Calculated properties

Task: estimate the r²SCAN result for the point defect Sc_{Pb} in NaAuPbTe2 (space group No. 2) (on 1 of 6 sublattice sites).
Answer: calculated widest gap in the density of states around EF 1.067 eV and calculated HOMO-LUMO gap 0.000 eV